| compound | symmetry | case | method | electronic DOS in a window of about ±0.2 eV centered on the Fermi energy [states/eV per atom] | largest single-site spin moment (m_max) [Bohr magnetons] | largest absolute orbital contribution to an atom's magnetic moment [Bohr magnetons] |
|---|---|---|---|---|---|---|
| CoAg | R-3m | at 8 GPa | PBEsol+SOC | 1.133 | 1.690 | 0.084 |